formula & method & n-type Schottky barrier height [eV] \\
\hline
Ag(001) on Si2N2O(110) (sinoite structure) & r²SCAN+rVV10 with HSE06 band edges & 4.24 \\